First-principles data

rev-vdW-DF2 run on substitutional Mo at the W site in a freestanding 2H-WSe2 monolayer under a compressive biaxial strain of 2% finished: most stable charge state for E_F at midgap = 0.00 e
HSE06 run on Ti substituting for Se in free-standing monolayer InSe finished: most stable charge state for E_F at midgap = 0.00 e, highest accessible stable charge state q = 1 e, minimum stable charge state = 0.00 e
rev-vdW-DF2 run on P on N's site beside a vacancy of N in free-standing monolayer h-BN finished: most stable charge state for E_F at midgap = 0.00 e
rev-vdW-DF2 run on Sb_Hf in free-standing monolayer 1T-HfS2 finished: most stable charge state for E_F at midgap = -1 e
dielectric-dependent range-separated hybrid r²SCAN run on CH on S's site in free-standing monolayer 1T-PtS2 finished: most stable charge state for E_F at midgap = -1 e, highest accessible stable charge state q = 1 e, minimum stable charge state = -1 e
rev-vdW-DF2 run on Fe adatom on free-standing monolayer 2H-MoTe2 finished: most stable charge state for E_F at midgap = 0.00 e
r²SCAN+rVV10 run on W_Se in free-standing monolayer 2H-MoSe2 finished: most stable charge state for E_F at midgap = 0.00 e
HSE06 run on In replacing one P atom in isolated phosphorene (remark: a charge is only barely stable) finished: most stable charge state for E_F at midgap = 0.00 e, highest accessible stable charge state q = 0.00 e, minimum stable charge state = -1 e
rev-vdW-DF2 run on free-standing Janus MoSSe ML (2H) containing Te at one Se site finished: most stable charge state for E_F at midgap = 0.00 e
rev-vdW-DF2 run on interstitial H inside the layer in free-standing monolayer GaSe finished: most stable charge state for E_F at midgap = 1 e
HSE06 run on Ta_S in free-standing monolayer 2H-MoS2 finished: most stable charge state for E_F at midgap = 1 e, highest accessible stable charge state q = 1 e, minimum stable charge state = 0.00 e
r²SCAN+rVV10 run on CH on Se's site in free-standing monolayer PdSe2 (pentagonal) finished: most stable charge state for E_F at midgap = -1 e
dielectric-dependent range-separated hybrid r²SCAN run on Ni_ad on free-standing monolayer PdS2 (pentagonal) finished: most stable charge state for E_F at midgap = 0.00 e, highest accessible stable charge state q = 0.00 e, minimum stable charge state = -1 e
rev-vdW-DF2 run on free-standing 2H-WS2 monolayer containing Te_S next to V_S in the opposite S sublayer finished: most stable charge state for E_F at midgap = 0.00 e